Relaxed structures from a DFT study of these cases:
- Fe on Ga's site with added H near the interface of Al2O3 on GaN(0001)
- Fe on Ga's site near the interface of Al2O3 on GaN(0001)

They can include metastable forms and reference structures, such as a clean host or a free molecule. Learned potentials proposed many of the starting structures, and made any amorphous part.

A periodic cell (Al52FeGa74H4N75O79, charge -4, net moment 1 μB), relaxed in r2SCAN:
285
Lattice="11.4785 0 0 -0.4415 11.47 0 -0.3313 -0.3754 23.6772" pbc="T T T"
N 7.867 5.498 0.02
N 0.795 10.088 0.011
N 8.741 2.459 0.09
N 2.529 4.008 0.07
N 10.957 4.791 0.11
N 6.963 8.553 0.132
N 6.541 0.174 0.209
N 0.336 1.692 0.168
N 4.753 6.265 0.151
N 1.689 7.061 0.231
N 3.911 9.367 0.176
N 10.048 7.833 0.271
N 9.154 10.888 0.268
Ga 5.162 1.486 0.666
Ga 2.159 2.193 0.694
Ga 7.359 3.74 0.675
Ga 4.316 4.469 0.748
Ga 2.546 10.629 0.736
Ga 8.298 0.736 0.841
Ga 10.476 3.012 0.76
Ga 1.226 5.246 0.8
Ga 9.581 6.006 0.802
Ga 6.559 6.75 0.769
Ga 3.483 7.573 0.811
Ga 0.347 8.357 0.82
Ga 5.674 9.832 0.821
Ga 10.97 11.341 0.784
Ga 8.686 9.08 0.875
N 5.188 1.447 2.644
N 2.115 2.207 2.65
N 10.5 2.978 2.701
N 7.397 3.732 2.664
N 4.313 4.492 2.699
N 1.226 5.267 2.73
N 9.614 6.017 2.742
N 6.533 6.787 2.719
N 3.44 7.562 2.737
N 0.355 8.331 2.744
N 5.653 9.858 2.747
N 2.544 10.624 2.686
N 10.951 11.376 2.717
N 8.282 0.699 2.758
N 8.722 9.085 2.785
Ga 3.433 0.939 3.338
Ga 0.355 1.704 3.346
Ga 5.642 3.215 3.34
Ga 6.505 0.189 3.373
Ga 8.731 2.486 3.378
Ga 2.551 3.981 3.358
Ga 10.943 4.748 3.397
Ga 7.845 5.5 3.368
Ga 4.764 6.274 3.362
Ga 1.674 7.049 3.396
Ga 10.064 7.806 3.395
Ga 6.958 8.569 3.408
Ga 3.871 9.358 3.369
Ga 0.799 10.112 3.396
Ga 9.17 10.883 3.379
N 6.508 0.18 5.312
N 3.426 0.938 5.277
N 0.354 1.7 5.279
N 8.749 2.465 5.325
N 5.648 3.219 5.292
N 2.547 3.991 5.301
N 10.947 4.744 5.34
N 7.854 5.512 5.31
N 4.763 6.286 5.305
N 1.67 7.045 5.324
N 10.064 7.808 5.325
N 6.964 8.581 5.339
N 3.873 9.347 5.301
N 0.788 10.107 5.316
N 9.155 10.871 5.301
Ga 11.37 -0.086 5.946
Ga 4.318 4.496 5.934
Ga 8.284 0.675 5.971
Ga 5.173 1.442 5.97
Ga 2.107 2.203 5.963
Ga 10.527 2.948 6.014
Ga 7.415 3.731 5.965
Ga 1.231 5.27 5.998
Ga 9.623 6.028 5.982
Ga 6.533 6.79 5.957
Ga 3.43 7.568 5.958
Ga 0.352 8.334 6.033
Ga 8.748 9.087 5.975
Ga 5.628 9.864 5.971
Ga 2.546 10.625 5.992
N 11.222 -0.021 7.814
N 8.248 0.673 7.915
N 5.159 1.462 7.909
N 2.119 2.23 7.9
N 7.422 3.732 7.91
N 4.327 4.512 7.876
N 9.604 6.014 7.923
N 6.54 6.803 7.898
N 3.433 7.562 7.901
N 0.339 8.28 7.923
N 8.752 9.07 7.917
N 5.649 9.866 7.912
N 2.635 10.63 7.879
N 10.551 2.937 7.965
N 1.233 5.258 7.958
Ga 8.767 2.439 8.537
Ga 5.64 3.226 8.511
Ga 2.573 3.979 8.537
Ga 4.765 6.299 8.492
Ga 6.984 8.605 8.515
Ga 3.85 9.363 8.534
Ga 6.482 0.204 8.552
Ga 3.362 0.894 8.589
Ga 10.919 4.737 8.571
Ga 7.853 5.522 8.558
Ga 1.65 7.095 8.564
Ga 10.112 7.806 8.576
Ga 9.161 10.87 8.559
Ga 0.43 1.545 8.662
Fe 0.719 10.426 8.685
N 5.639 3.259 10.447
N 4.784 6.323 10.422
N 6.491 0.248 10.509
N 8.738 2.452 10.488
N 2.606 3.967 10.514
N 7.818 5.535 10.529
N 10.076 7.755 10.548
N 6.999 8.664 10.455
N 3.865 9.375 10.491
N 9.221 10.892 10.521
N 3.415 0.93 10.569
N 10.879 4.75 10.559
N 1.703 7.018 10.567
N 0.335 1.66 10.69
N 0.822 10.005 10.716
Ga 1.228 5.213 10.992
Ga 5.637 9.921 11.046
Ga 10.474 2.941 11.139
Ga 7.401 3.722 11.052
Ga 4.374 4.559 11.067
Ga 6.516 6.872 11.061
Ga 3.48 7.591 11.08
Ga 8.794 9.114 11.075
Ga 8.29 0.663 11.166
Ga 5.151 1.522 11.173
Ga 2.121 2.205 11.211
Ga 0.359 8.25 11.242
Ga 2.532 10.612 11.216
Ga 9.547 6.027 11.264
Ga -0.479 11.27 11.28
H 8.296 0.62 12.706
O 1.102 5.031 12.845
O 6.573 7.383 12.841
O 7.322 3.391 12.896
O 4.769 4.781 12.931
O 3.874 7.509 12.9
O 9.063 8.983 12.931
O 5.359 9.989 12.883
O 4.829 1.932 12.97
O 1.85 2.466 13.078
O 10.391 3.012 13.115
O 2.575 10.877 13.144
O 9.008 6.141 13.155
O 0.204 7.87 13.213
O -0.292 10.755 13.157
Al 8.135 7.684 13.647
Al 5.611 3.324 13.741
Al 0.512 3.587 13.78
Al 5.291 8.372 13.794
Al 8.736 2.913 13.886
Al 4.011 6.065 13.921
Al 0.823 6.387 13.928
Al 4.196 10.884 13.922
Al 10.569 9.225 14.047
Al 1.127 11.171 14.301
Al 2.831 2.436 14.563
O 8.639 1.342 14.764
O -0.311 5.263 14.834
O 2.409 6.206 14.776
Al 9.323 5.747 14.912
O 6.961 8.615 14.865
O 5.514 0.461 15.032
O 4.112 3.622 15.02
O 4.254 9.413 14.973
O 5.072 6.85 15.071
O 9.625 7.628 15.127
O 0.413 0.826 15.171
O 8.966 4.021 15.203
O 9.44 10.246 15.24
Al 10.146 0.505 15.341
O 3.011 0.81 15.296
O 6.63 2.982 15.25
O 0.733 9.681 15.263
O 1.335 3.193 15.391
Al 7.005 1.179 15.591
O 7.514 5.934 15.69
Al 7.957 9.637 15.948
Al 6.49 7.316 16.125
Al 7.456 4.217 16.307
Al 4.471 0.852 16.508
Al 2.402 6.483 16.522
Al 0.613 1.965 16.631
Al -0.177 5.033 16.619
O 7.232 11.087 16.555
Al 4.354 3.973 16.743
Al 4.055 9.154 16.656
O 10.313 1.4 16.848
O 2.563 8.215 16.857
Al 0.983 9.157 16.902
O 9.725 5.827 16.978
O 0.754 6.416 16.984
Al 9.617 7.614 17.016
O 7.966 8.28 17.102
O 6.133 1.439 17.217
O 3.818 2.389 17.317
O 5.318 8.059 17.348
O 5.927 4.52 17.399
O 3.251 5.232 17.428
O 10.783 8.891 17.445
O -0.08 3.521 17.513
O 3.966 10.75 17.456
O 8.501 3.812 17.787
Al 9.581 2.462 18.016
Al 7.145 0.37 18.074
O 1.479 1.393 18.118
O 1.566 9.88 18.486
O 8.49 1.195 18.75
Al 9.063 5.361 18.696
Al 3.325 2.343 19.01
O 9.7 7.237 19.015
Al 5.07 7.68 19.061
Al 10.258 9.286 19.128
Al 1.52 -0.006 19.214
Al 5.901 4.649 19.226
O 5.901 10.797 19.245
O 2.127 3.689 19.322
O 8.669 10.124 19.322
Al 4.083 10.657 19.35
O -0.639 11.008 19.312
Al 0.306 3.462 19.388
O 10.711 4.961 19.442
Al 2.93 5.327 19.371
O 4.652 6.018 19.429
O 3.747 8.816 19.408
O 10.56 2.188 19.513
O 1.69 6.65 19.48
O 3.397 0.613 19.587
Al 1.949 8.454 19.649
Al 9.853 0.495 19.667
O 4.815 3.282 19.685
O 7.546 5.22 19.707
Al -0.182 6.665 19.803
O 6.502 8.093 19.923
Al 7.109 9.687 19.853
O 0.127 8.502 20.07
O 1.581 -0.274 21.124
O 6.739 2.096 21.316
O 0.539 3.63 21.298
O 3.052 5.126 21.291
O 3.977 10.625 21.305
O 9.307 0.623 21.393
O 3.392 2.29 21.519
O 5.815 4.781 21.51
O 10.791 6.32 21.543
O 2.048 8.665 21.461
Al 5.248 2.943 21.57
O 8.969 3.859 21.565
O 7.239 9.759 21.618
Al 3.163 0.461 21.676
Al 7.612 5.138 21.661
O 8.026 6.927 21.71
O 4.828 7.647 21.721
O 10.016 9.263 21.701
Al 0.477 9.596 21.76
Al 8.351 2.136 21.889
Al 2.232 3.645 21.875
Al 10.612 4.523 21.917
Al 6.632 8.069 21.886
Al 4.48 5.899 21.976
Al 3.67 9.011 22.012
Al 9.634 7.527 22.13
Al 8.762 10.478 22.137
H -0.014 1.296 22.823
H 6.244 -0.231 22.866
H 1.355 6.708 22.888
N 3.097 0.511 23.628
N 5.262 2.869 23.621

A periodic cell (Al52FeGa74H4N75O79, charge -3), relaxed in r2SCAN:
285
Lattice="11.4785 0 0 -0.4415 11.47 0 -0.3313 -0.3754 23.6772" pbc="T T T"
N 7.864 5.505 0.017
N 0.794 10.095 0.01
N 8.74 2.465 0.089
N 2.526 4.015 0.066
N 10.956 4.797 0.114
N 6.963 8.561 0.134
N 6.54 0.18 0.212
N 0.336 1.7 0.166
N 4.751 6.273 0.155
N 1.687 7.069 0.232
N 3.909 9.372 0.179
N 10.047 7.842 0.27
N 9.156 10.896 0.267
Ga 5.161 1.493 0.667
Ga 2.159 2.201 0.694
Ga 7.355 3.747 0.673
Ga 4.313 4.476 0.75
Ga 2.545 10.636 0.739
Ga 8.298 0.741 0.844
Ga 10.474 3.018 0.763
Ga 1.227 5.254 0.804
Ga 9.577 6.016 0.803
Ga 6.557 6.758 0.773
Ga 3.481 7.58 0.82
Ga 0.345 8.365 0.823
Ga 5.672 9.838 0.827
Ga 10.969 11.349 0.786
Ga 8.686 9.09 0.881
N 5.185 1.456 2.647
N 2.112 2.217 2.652
N 10.495 2.987 2.705
N 7.392 3.743 2.663
N 4.306 4.503 2.703
N 1.225 5.279 2.737
N 9.608 6.03 2.745
N 6.528 6.799 2.725
N 3.433 7.574 2.748
N 0.35 8.341 2.748
N 2.54 10.635 2.689
N 10.949 11.389 2.718
N 8.282 0.705 2.763
N 8.72 9.099 2.795
N 5.648 9.867 2.755
Ga 3.429 0.95 3.338
Ga 0.352 1.713 3.347
Ga 5.637 3.226 3.337
Ga 6.504 0.198 3.372
Ga 8.723 2.496 3.372
Ga 2.546 3.989 3.363
Ga 10.938 4.762 3.39
Ga 7.839 5.511 3.369
Ga 4.758 6.286 3.366
Ga 1.666 7.062 3.406
Ga 10.062 7.818 3.402
Ga 6.955 8.581 3.414
Ga 3.865 9.37 3.378
Ga 0.793 10.123 3.392
Ga 9.175 10.895 3.393
N 6.511 0.189 5.318
N 3.421 0.952 5.286
N 0.348 1.717 5.289
N 8.734 2.476 5.326
N 5.641 3.232 5.295
N 2.538 4.002 5.317
N 10.938 4.762 5.339
N 7.846 5.525 5.318
N 4.754 6.301 5.316
N 1.653 7.065 5.346
N 10.065 7.822 5.345
N 3.859 9.367 5.32
N 0.776 10.119 5.312
N 9.17 10.887 5.327
N 6.959 8.597 5.352
Ga 4.311 4.509 5.935
Ga 11.39 -0.071 5.975
Ga 8.285 0.683 5.971
Ga 5.176 1.452 5.955
Ga 2.1 2.213 5.968
Ga 10.508 2.971 5.977
Ga 7.403 3.744 5.962
Ga 1.22 5.283 5.996
Ga 9.613 6.042 5.978
Ga 6.525 6.805 5.961
Ga 3.419 7.582 5.964
Ga 0.345 8.367 6.045
Ga 8.744 9.101 5.983
Ga 5.619 9.878 5.974
Ga 2.518 10.642 5.989
N -0.072 -0.081 7.876
N 8.283 0.666 7.928
N 5.164 1.453 7.905
N 2.095 2.216 7.931
N 10.509 2.962 7.94
N 7.403 3.742 7.917
N 4.312 4.519 7.883
N 9.604 6.032 7.93
N 6.533 6.82 7.907
N 3.413 7.581 7.913
N 8.754 9.092 7.933
N 5.609 9.887 7.925
N 2.48 10.641 7.904
N 1.212 5.278 7.967
N 0.349 8.38 7.98
Ga 8.734 2.449 8.539
Ga 5.622 3.23 8.516
Ga 2.559 3.99 8.538
Ga 4.754 6.315 8.493
Ga 6.968 8.629 8.52
Ga 3.796 9.391 8.537
Ga 6.499 0.205 8.569
Ga 3.397 0.908 8.568
Ga 0.343 1.647 8.587
Ga 10.906 4.755 8.579
Ga 7.841 5.535 8.561
Ga 1.644 7.106 8.59
Ga 10.094 7.813 8.593
Ga 9.235 10.881 8.553
Fe 0.762 10.161 8.81
N 4.776 6.32 10.422
N 6.469 0.256 10.539
N 3.391 0.899 10.55
N 8.734 2.441 10.488
N 5.619 3.24 10.459
N 2.601 3.958 10.51
N 7.805 5.52 10.534
N 6.989 8.662 10.461
N 3.857 9.365 10.493
N 9.223 10.874 10.521
N 0.335 1.605 10.61
N 10.872 4.725 10.568
N 1.696 6.998 10.59
N 10.067 7.732 10.565
N 0.822 9.929 10.727
Ga 7.388 3.705 11.049
Ga 1.222 5.193 11.006
Ga 10.479 2.904 11.128
Ga 4.367 4.559 11.068
Ga 6.507 6.866 11.066
Ga 3.476 7.582 11.094
Ga 8.783 9.099 11.084
Ga 5.626 9.916 11.058
Ga 8.285 0.652 11.169
Ga 5.104 1.522 11.199
Ga 2.103 2.188 11.162
Ga 2.535 10.579 11.225
Ga 9.531 6.002 11.271
Ga 0.341 8.19 11.306
Ga -0.499 11.235 11.3
H 8.327 0.602 12.708
O 6.583 7.371 12.844
O 7.308 3.343 12.887
O 4.795 4.806 12.915
O 1.114 4.993 12.855
O 3.879 7.503 12.909
O 9.071 8.966 12.936
O 5.344 9.975 12.891
O 4.666 2.027 13.004
O 1.828 2.4 13.014
O 10.406 2.976 13.096
O -0.277 10.724 13.139
O 2.575 10.841 13.131
O 9.02 6.122 13.155
O 0.199 7.821 13.24
Al 8.143 7.668 13.657
Al 5.613 3.356 13.754
Al 0.546 3.527 13.776
Al 5.301 8.358 13.804
Al 8.743 2.893 13.877
Al 4.02 6.057 13.931
Al 0.831 6.34 13.952
Al 4.177 10.848 13.954
Al 10.572 9.198 14.069
Al 1.137 11.147 14.301
Al 2.963 2.38 14.401
O 8.655 1.328 14.761
O 2.421 6.193 14.779
O -0.302 5.231 14.851
Al 9.334 5.731 14.918
O 6.966 8.607 14.863
O 5.538 0.466 14.991
O 4.132 3.657 15.001
O 4.265 9.394 14.994
O 5.081 6.841 15.078
O 9.626 7.621 15.125
O 0.433 0.792 15.168
O 3.061 0.77 15.239
O 6.635 2.975 15.243
O 8.961 4.01 15.184
O 9.449 10.242 15.239
O 1.422 3.133 15.326
O 0.73 9.647 15.251
Al 10.164 0.5 15.35
Al 7.022 1.17 15.581
O 7.521 5.93 15.681
Al 7.963 9.63 15.943
Al 6.498 7.311 16.132
Al 7.456 4.212 16.3
Al 4.491 0.849 16.491
Al 2.412 6.491 16.52
O 7.24 11.079 16.548
Al 0.672 1.981 16.596
Al -0.166 5.067 16.639
Al 4.342 3.974 16.731
Al 4.07 9.152 16.68
O 10.349 1.44 16.823
O 0.744 6.488 16.937
O 2.582 8.215 16.861
Al 0.979 9.117 16.896
O 9.723 5.826 16.972
Al 9.616 7.613 17.024
O 7.965 8.274 17.099
O 6.147 1.431 17.2
O 3.831 2.38 17.293
O 5.923 4.519 17.387
O 3.234 5.226 17.425
O 5.33 8.051 17.356
O 10.773 8.9 17.44
O 0.002 3.546 17.487
O 3.981 10.757 17.454
O 8.512 3.811 17.774
Al 9.583 2.457 18.001
Al 7.152 0.363 18.066
O 1.512 1.393 18.104
O 1.563 9.869 18.472
O 8.505 1.188 18.728
Al 9.063 5.359 18.694
Al 3.318 2.332 18.981
O 9.699 7.235 19.007
Al 5.075 7.68 19.07
Al 10.266 9.299 19.124
Al 1.532 -0.01 19.199
Al 5.897 4.645 19.216
O 5.911 10.8 19.245
O 2.138 3.683 19.33
O 8.676 10.129 19.323
O -0.631 11.02 19.301
Al 0.318 3.472 19.371
O 10.723 4.969 19.413
Al 2.933 5.324 19.373
O 4.651 6.017 19.418
O 3.751 8.821 19.401
Al 4.094 10.662 19.355
O 10.571 2.2 19.488
O 1.688 6.649 19.464
O 3.404 0.61 19.585
Al 1.951 8.454 19.644
Al 9.863 0.505 19.663
O 4.811 3.278 19.674
O 7.544 5.218 19.697
Al -0.186 6.67 19.803
O 6.507 8.097 19.927
Al 7.117 9.689 19.855
O 0.127 8.504 20.065
O 1.585 -0.273 21.116
O 6.739 2.101 21.311
O 0.538 3.638 21.29
O 3.052 5.135 21.289
O 3.981 10.626 21.307
O 9.315 0.633 21.387
O 3.393 2.291 21.523
O 5.811 4.785 21.505
O 10.783 6.319 21.535
O 2.05 8.665 21.456
Al 5.244 2.945 21.563
O 8.971 3.864 21.559
O 7.244 9.765 21.619
Al 3.165 0.464 21.675
Al 7.61 5.141 21.657
O 8.025 6.931 21.707
O 4.828 7.65 21.718
O 10.02 9.27 21.698
Al 0.481 9.601 21.758
Al 8.349 2.142 21.889
Al 2.232 3.649 21.868
Al 10.612 4.524 21.924
Al 6.634 8.076 21.889
Al 4.479 5.902 21.981
Al 3.67 9.013 22.015
Al 9.633 7.532 22.128
Al 8.765 10.486 22.135
H -0.016 1.305 22.82
H 6.243 -0.227 22.868
H 1.357 6.716 22.889
N 3.095 0.517 23.628
N 5.26 2.876 23.619

A periodic cell (Al52FeGa74H4N75O79, charge +3, net moment 2 μB), relaxed in r2SCAN:
285
Lattice="11.4785 0 0 -0.4415 11.47 0 -0.3313 -0.3754 23.6772" pbc="T T T"
N 0.793 10.093 0.044
N 8.734 2.467 0.117
N 2.523 4.01 0.073
N 10.947 4.794 0.122
N 7.859 5.503 0.053
N 6.535 0.178 0.237
N 0.331 1.696 0.19
N 4.748 6.268 0.175
N 6.963 8.559 0.162
N 3.904 9.368 0.187
N 1.683 7.067 0.254
N 10.04 7.839 0.301
N 9.149 10.899 0.287
Ga 5.151 1.49 0.665
Ga 2.155 2.202 0.687
Ga 7.346 3.748 0.671
Ga 4.303 4.475 0.745
Ga 2.543 10.632 0.73
Ga 8.295 0.741 0.846
Ga 10.47 3.02 0.76
Ga 1.22 5.25 0.789
Ga 9.573 6.015 0.801
Ga 6.551 6.758 0.772
Ga 3.479 7.58 0.812
Ga 0.338 8.363 0.823
Ga 5.664 9.834 0.82
Ga 10.962 11.345 0.784
Ga 8.682 9.095 0.883
N 5.183 1.448 2.669
N 2.11 2.212 2.672
N 10.499 2.983 2.721
N 7.394 3.738 2.681
N 4.303 4.497 2.714
N 1.226 5.274 2.744
N 6.529 6.795 2.739
N 2.541 10.63 2.709
N 10.95 11.386 2.738
N 8.285 0.7 2.781
N 9.612 6.026 2.762
N 3.433 7.57 2.761
N 0.352 8.336 2.77
N 8.724 9.099 2.818
N 5.645 9.861 2.767
Ga 3.432 0.944 3.329
Ga 0.353 1.708 3.345
Ga 5.642 3.219 3.329
Ga 6.508 0.191 3.364
Ga 8.727 2.492 3.368
Ga 2.547 3.983 3.354
Ga 10.942 4.755 3.384
Ga 7.843 5.503 3.362
Ga 4.765 6.276 3.355
Ga 1.671 7.05 3.389
Ga 10.061 7.809 3.388
Ga 6.957 8.574 3.404
Ga 3.87 9.362 3.364
Ga 0.794 10.12 3.369
Ga 9.179 10.893 3.39
N 6.517 0.187 5.32
N 3.418 0.946 5.306
N 0.346 1.705 5.316
N 8.738 2.476 5.328
N 5.64 3.23 5.295
N 2.535 3.998 5.319
N 10.941 4.755 5.344
N 7.85 5.525 5.318
N 4.756 6.298 5.312
N 3.856 9.366 5.334
N 0.779 10.118 5.328
N 1.654 7.058 5.359
N 10.069 7.819 5.362
N 6.962 8.596 5.352
N 9.187 10.888 5.355
Ga 11.393 -0.069 5.943
Ga 5.186 1.455 5.94
Ga 4.313 4.507 5.923
Ga 3.432 7.568 5.949
Ga 2.532 10.642 5.923
Ga 8.285 0.691 5.957
Ga 2.1 2.22 5.963
Ga 10.501 2.972 5.974
Ga 7.403 3.744 5.952
Ga 1.217 5.269 5.988
Ga 9.609 6.027 5.968
Ga 6.527 6.8 5.951
Ga 0.347 8.348 5.958
Ga 8.736 9.097 5.972
Ga 5.629 9.879 5.954
N 8.307 0.661 7.914
N 5.162 1.436 7.89
N 2.091 2.215 7.928
N 10.519 2.943 7.939
N 7.415 3.736 7.902
N 4.311 4.513 7.866
N 9.618 6.031 7.921
N 6.54 6.817 7.895
N 3.417 7.572 7.9
N 8.759 9.091 7.925
N 5.599 9.89 7.905
N 2.421 10.617 7.932
N -0.442 11.338 7.947
N 1.206 5.28 7.961
N 0.373 8.401 8.01
Ga 5.631 3.235 8.508
Ga 2.576 3.997 8.549
Ga 4.775 6.293 8.497
Ga 6.958 8.613 8.527
Ga 6.508 0.201 8.566
Ga 3.413 0.976 8.595
Ga 0.363 1.703 8.643
Ga 8.735 2.451 8.553
Ga 10.902 4.748 8.598
Ga 7.838 5.527 8.569
Ga 1.705 7.039 8.618
Ga 10.02 7.785 8.628
Ga 3.858 9.333 8.555
Fe 0.779 10.094 8.62
Ga 9.176 10.859 8.593
N 5.624 3.247 10.426
N 4.776 6.319 10.411
N 6.979 8.669 10.448
N 6.482 0.25 10.503
N 3.391 0.917 10.526
N 8.739 2.443 10.482
N 2.601 3.969 10.499
N 7.808 5.53 10.522
N 3.845 9.365 10.471
N 0.788 9.957 10.455
N 9.215 10.875 10.518
N 0.344 1.626 10.615
N 10.873 4.737 10.56
N 1.698 7.016 10.573
N 10.055 7.743 10.553
Ga 1.222 5.195 11.028
Ga 7.386 3.714 11.055
Ga 4.379 4.554 11.082
Ga 6.504 6.864 11.089
Ga 3.493 7.577 11.112
Ga 8.755 9.104 11.122
Ga 5.633 9.927 11.085
Ga 8.267 0.673 11.192
Ga 5.147 1.522 11.18
Ga 2.125 2.212 11.212
Ga 10.464 2.928 11.166
Ga 2.576 10.611 11.203
Ga -0.11 -0.17 11.298
Ga 9.521 6 11.307
Ga 0.316 8.169 11.291
H 8.332 0.554 12.718
O 1.111 5.013 12.845
O 6.58 7.403 12.836
O 4.752 1.94 12.941
O 7.311 3.337 12.862
O 4.795 4.784 12.908
O 3.885 7.518 12.895
O 9.077 8.946 12.928
O 5.302 10.024 12.878
O 1.829 2.432 13.026
O -0.207 10.655 13.012
O 2.535 10.802 13.05
O 10.396 2.996 13.081
O 9.033 6.122 13.141
O 0.228 7.818 13.161
Al 8.132 7.663 13.688
Al 5.605 3.301 13.753
Al 0.515 3.576 13.809
Al 5.291 8.414 13.827
Al 8.719 2.906 13.9
Al 4.055 6.071 13.92
Al 0.86 6.357 13.966
Al 4.131 10.937 13.968
Al 10.563 9.158 14.104
Al 1.137 11.106 14.304
Al 2.875 2.367 14.487
O 8.666 1.326 14.737
O -0.268 5.208 14.838
O 2.457 6.179 14.754
Al 9.357 5.735 14.931
O 6.965 8.64 14.852
O 5.563 0.489 15.008
O 4.132 3.582 14.976
O 4.244 9.449 14.977
O 3.092 0.681 15.143
O 5.089 6.878 15.066
O 9.657 7.629 15.097
O 0.427 0.754 15.155
O 6.673 2.981 15.214
O 8.978 4.025 15.184
O 0.694 9.582 15.205
O 9.447 10.254 15.196
O 1.399 3.104 15.338
Al 10.152 0.51 15.379
Al 7.049 1.181 15.597
O 7.54 5.963 15.643
Al 7.966 9.655 15.94
Al 6.507 7.334 16.137
Al 7.46 4.236 16.281
Al 4.539 0.844 16.506
Al 2.454 6.514 16.495
Al 0.647 1.999 16.634
Al -0.126 5.119 16.649
O 7.28 11.113 16.567
Al 4.329 3.963 16.708
Al 4.086 9.182 16.671
O 10.346 1.502 16.818
O 0.748 6.608 16.81
O 2.622 8.227 16.84
Al 0.966 9.023 16.872
O 9.746 5.836 16.956
Al 9.61 7.619 17.038
O 7.967 8.285 17.079
O 6.167 1.458 17.211
O 3.811 2.359 17.25
O 5.909 4.536 17.34
O 3.203 5.205 17.407
O 5.337 8.072 17.357
O 10.747 8.92 17.427
O 0.076 3.61 17.506
O 3.993 10.772 17.472
O 8.501 3.836 17.768
Al 9.536 2.462 18.028
Al 7.149 0.373 18.088
O 1.536 1.4 18.108
O 1.543 9.835 18.455
Al 9.055 5.367 18.698
O 8.499 1.191 18.766
Al 3.27 2.307 18.933
O 9.686 7.22 19
Al 5.07 7.685 19.067
Al 10.277 9.335 19.106
Al 1.54 -0.032 19.186
Al 5.88 4.641 19.164
O 5.913 10.803 19.262
O -0.626 11.046 19.295
Al 0.311 3.487 19.381
O 2.14 3.674 19.381
Al 2.919 5.327 19.371
O 4.64 6.015 19.414
O 1.651 6.645 19.434
O 3.745 8.82 19.444
O 8.689 10.134 19.388
Al 4.101 10.661 19.371
O 10.566 2.217 19.483
O 10.695 4.967 19.465
O 3.392 0.604 19.607
O 4.803 3.271 19.649
Al 1.936 8.45 19.645
Al 9.872 0.52 19.689
O 7.517 5.21 19.699
Al -0.212 6.68 19.828
O 6.496 8.098 19.947
Al 7.115 9.691 19.873
O 0.099 8.516 20.084
O 1.579 -0.286 21.136
O 0.524 3.623 21.318
O 3.032 5.154 21.306
O 3.981 10.629 21.338
O 9.329 0.647 21.424
O 6.716 2.075 21.361
Al 5.225 2.943 21.512
O 5.796 4.766 21.546
O 2.03 8.639 21.475
O 3.412 2.291 21.567
O 8.947 3.862 21.585
Al 7.59 5.134 21.622
O 10.78 6.329 21.571
O 7.234 9.762 21.649
Al 3.163 0.462 21.657
O 8.014 6.918 21.738
Al 2.231 3.646 21.837
O 4.83 7.642 21.758
O 10.026 9.269 21.766
Al 0.47 9.591 21.754
Al 8.338 2.139 21.892
Al 10.597 4.527 21.898
Al 6.627 8.071 21.881
Al 4.474 5.898 21.976
Al 3.659 9.003 21.994
Al 9.62 7.534 22.143
Al 8.76 10.486 22.134
H -0.022 1.302 22.845
H 6.237 -0.227 22.891
H 1.352 6.721 22.91
N 3.088 0.516 23.655
N 5.259 2.868 23.663
